{"compound": "O-transfer step from adsorbed MoOCl4 to the Mo(321) surface, MoOCl4* → MoCl4* + O*", "method": "harmonic transition-state theory on optB88-vdW//rev-vdW-DF2", "remark": "the same calculation in rev-vdW-DF2 missed its lab check on barriers; it probably has a faster way to split; only an estimate, as no saddle converged; further bonds break past the saddle", "200 °C forward rate constant, log10(k/s⁻¹)": 9.8, "300 °C forward rate constant, log10(k/s⁻¹)": 10.2, "400 °C forward rate constant, log10(k/s⁻¹)": 10.6, "log10 of the reverse reaction rate per site in s⁻¹ at unit coverages and 300 °C": 4.1, "log10 of the reactive sticking coefficient at 300 °C": 0.0}
{"compound": "reaction Ru(C2H5)Cp(CO)2* → RuCp(CO)2* + C2H5* on Ru(0001)", "method": "harmonic transition-state theory on rev-vdW-DF2", "remark": "this method missed its lab check on barriers", "200 °C forward rate constant, log10(k/s⁻¹)": 9.4, "300 °C forward rate constant, log10(k/s⁻¹)": 10.0, "400 °C forward rate constant, log10(k/s⁻¹)": 10.5, "log10 of the reverse reaction rate per site in s⁻¹ at unit coverages and 300 °C": -1.4, "log10 of the reactive sticking coefficient at 300 °C": 0.0}